Crystal & Space group & System & Theory & a-axis lattice constant [Å] & Lattice parameter c [Å] & Average distance from the dopant site to its 6 nearest neighbors [Å] & Relative change in mean atomic volume [%] \\
\hline
InAlO₃ & R32, #155 & scandium replacing indium, 1-in-8 replacement & DFT-PBE & 5.224 & 13.76 & 2.144 & -0.673 \\